First-principles data

V3MoRu2 in #123 by DFT-PBEsol → lowest ω_opt(Γ) (< 0 if imaginary) 108.7 cm-1, basal-plane resistivity due to electron-phonon scattering at room temperature 45.77 uOhm cm, ρ_c (phonon-limited, 300 K) 55.97 uOhm cm, electron-phonon interaction constant lambda 0.860, conduction-electron mean free path at room temperature 3.677 nm